According to PBEsol, the band of the antisymmetric N-C stretch of CH3 bonded to N (mixed with the rock of CH3 bonded to N; the higher in wavenumber of 2 such; one mode per cell) at the reacting site after the step O-HfCl3* + Me2NNH2 → O-HfCl2(NHNMe2)* + HCl (earlier: HfCl4 binds at O-H and loses Cl as HCl) on hydroxylated (101) face of α-cristobalite SiO2 with 4.9 OH nm⁻² present as single silanols (simulation cell of 1.6 nm²) (remark: such values missed their lab check in r2SCAN+rVV10; the product may have lower forms) has a harm. freq. of 1193 cm-1.